Calculated properties

Formula & Symmetry & Theory & Static k value \\
\hline
AuRbS2 & Cmcm, orthorhombic & PBEsol & 6.8 \\
Y2SSe2 & Immm, orthorhombic & PBEsol & 17.1 \\
ordered Sr0.5Ca0.5S & I4_1/amd, tetragonal & PBEsol & 12.5 \\
La2S2Po & P-3m1, trigonal & PBEsol & 16.1 \\
CdZnMg4O6 & C2, monoclinic & PBEsol & 16.0 \\
CaGaBSnO6 & R3 & PBEsol & 12.6 \\
GaZnMgPN4 & Pc, monoclinic & PBEsol & 9.7 \\
GaAlSiO5 & Cmc2_1, orthorhombic & PBEsol & 16.1 \\